compound & symmetry & case & theory & remark & result \\
\hline
InTaF₆ & R3̄ & - & r²SCAN+rVV10 & - & total magnetic moment per atom 0.00 Bohr magnetons per atom \\
CuO & P4₂/m & temperature: 300, grain: 50 & Boltzmann equation in PET-OMat, on a structure that the potential relaxed and DFT didn't & - & avg. phonon linewidth/frequency (300 K, BTE, ML potential) 1.84 %; MLIP-BTE fraction of phonon thermal conductivity arising from intermode tunneling at room temperature 5.06 %; MLIP-BTE ratio of four-phonon to total scattering for heat-conducting modes at room temperature 5.0 %; cutoff MFP giving half of the total lattice thermal conductivity at room temperature by the BTE with a machine-learned force field 31.9 nm \\
Ag2ZnPtO4 & P-31m & - & DFT-HSE06 & - & total magnetic moment per atom 0.00 Bohr magnetons per atom \\
BeSiAs₂(101) surface & P4̄m2 & - & DFT-r2SCAN & may be polar & surface energy per unit area 1.23 J m-2 \\